compound & space group & system & measured & method & remark & calculated smallest direct gap [eV] \\
\hline
BiSrBS$_{4}$ & C2/m, no. 12 & (100)-plane biaxial strain: -1.2% & - & r²SCAN & - & 2.156 \\
Sn$_{2}$CdSrP$_{4}$ & I$\bar{4}$, no. 82 & - & - & r²SCAN+D3(BJ)-ATM & - & 0.528 \\
dolomite CaMgC2O6 & R-3 & +1.5% uniaxial strain along [0001], other dimensions held & - & vdW-DF3-opt1 & - & 5.473 \\
beta-Mo$_{2}$ZrO$_{8}$ & - & ε_[010] = -2.4%, uniaxial & - & B1WC & - & 4.365 \\
Pb5Sn2S5Se2 & R3m & - & - & LAK & - & 0.543 \\
Tl$_{2}$Y$_{2}$SSe$_{3}$ & P3m1, no. 156 & - & - & ωB97X & - & 7.104 \\
Zn$_{2}$Hg$_{2}$SnTe$_{5}$ & R3m, no. 160 & - & - & HSE & - & 0.753 \\
BaNa$_{4}$Sb$_{2}$ & R$\bar{3}$m, no. 166 & constrained to the Na$_{4}$BaAs$_{2}$ lattice & - & HSE & - & 1.795 \\
ZnHgS$_{2}$ & I$\bar{4}$2d, no. 122 & pressure: 4.5 GPa & - & HISS & - & 2.268 \\
Al$_{2}$PSb & R3m, no. 160 & pressure: 4 GPa & - & SOGGA11-X & - & 2.888 \\
Al$_{4}$PAs$_{3}$ & P$\bar{4}$m2, no. 115 & (001)-plane biaxial strain: +2% & - & LDA & - & 1.204 \\
Li3NbSe2Te2 & Cmm2 & - & - & HISS & - & 3.124 \\
C40 CrSi$_{2}$ & - & - & smallest direct gap = 0.67 eV (optical absorption) & HSE & - & 1.464 \\
MgLu2HfO6 & R3 & - & - & DD-RSH-CAM & - & 7.864 \\
Pt$_{2}$RbKCs$_{2}$C$_{4}$ & Cm, no. 8 & (010)-plane biaxial strain: -2% & - & r²SCAN & - & 1.157 \\
InAl3N4 & P3m1 & +2% uniaxial strain along [0001] & - & r²SCANh & - & 2.296 \\
ordered K0.75Rb0.25Cl & #65 & - & - & r²SCAN+D4 & - & 5.760 \\
Mg3ZnO4 & Pm-3m & -4.5% uniaxial strain along [111] & - & QSGW & - & 7.208 \\
Zn$_{3}$Se$_{2}$Te & C222, no. 21 & - & - & GW (G0W0 from HSE06) & - & 1.442 \\
InAlPAs & Pmm2 & -2.4% biaxial strain in the (010) plane & - & r²SCANh & - & 1.919 \\
GeZr$_{2}$O$_{6}$ & Cm, no. 8 & - & - & TASK & - & 3.964 \\
CdAg$_{2}$GeSe$_{3}$Te & Cm, no. 8 & (010)-plane biaxial strain: +1.6% & - & r²SCAN & doubtful: the gap is so narrow that the bands may be crossed or inverted & 0.090 \\
GaGe$_{2}$Sb & I$\bar{4}$2d, no. 122 & pressure: 4.5 GPa & - & r²SCAN+D3(BJ)-ATM+SOC & - & 0.324 \\
Zn2SeTe & Pmn21 & - & ZnSe0.5Te0.5 (alloy, F-43m): band gap = 2.3 eV & MN12-SX & - & 1.878 \\